Simulation summary

When the reaction B-N + H2O → B-OH + H-N of one molecule with one B-N bond in a-SiBCN containing 8 at.% H (Si$_{28}$B$_{24}$N$_{54}$C$_8$H$_{10}$ cell) (one site picked for a low TS, d(B–N) = 1.45 Å, CN(attacked B) = 3 N, CN(leaving N) = 1 H + 2 B, angles to the bond at N = 104°, 118°) is calculated with PBE0-D3(BJ) on r²SCAN+rVV10 geometries (remark: the glass is a bond-switching model; this glass's gap and easiest reactions may be those of defects; the attacked bond doesn't fully break), the calculated gap of the cell at Γ (at the transition state) is 4.09 eV and the calculated gap of the cell at Γ (in the product) is 4.17 eV.